Computed values

- CoSi in P213, cubic, free-standing 1.75 nm thick (100) film, 32 at. layers, each face Co/Si-term. and cut 0.87 Å above next Co/Si layer, ordered F(ads) on top face, 5.2 at./nm², T = 300 K, I ∥ higher-conductance in-plane <100>: r²SCAN (remark: not checked against measurements; magnetic here, unlike the bulk, perhaps spuriously; functionals differ widely on its moments) ballistic conductance per width (Fermi level shifted by -0.2 eV) 4.99 G₀/nm, ballistic conductance per width (Fermi level shifted by -0.1 eV) 4.05 G₀/nm, ballistic conductance per width (Fermi level shifted by +0.1 eV) 3.71 G₀/nm, ballistic conductance per width (Fermi level shifted by +0.2 eV) 4.06 G₀/nm
- amorphous InGaZnO4 cooled from the melt at 3 K/ps, O vacancy with one H 4.1 Å away (charge 0; as H on metal; the missing O was bonded to 1 In, 1 Ga and 1 Zn; the metals nearest to the vacant site are In at 2.2 Å, Zn at 2.3 Å, In at 2.5 Å, Zn at 2.5 Å and Zn at 3.2 Å): HSE06 (remark: not checked against measurements; a learned potential made the glass; the structure isn't a minimum in HSE06; it may ionize in a larger cell) energy relative to the mean of the two neighbouring charge states (positive if this form is never stable) 1.97 eV
- rhombohedral BaTiO3, Ti-site Mo (MoTi): HSE06 (remark: a further charge may be stable) highest stable charge 2 e
- bare cubic TaN(100), distorted, F atom (bonded to C; one of 3 alike) of intact adsorbed CF3COOH, coverage 0.65 per nm²: r2SCAN+rVV10 (remark: the thin slab distorts; the surface is metastable, as it has a lower form) bond length F-C 1.35 Å, height above the adsorbate-free surface's top heavy atom 2.8 Å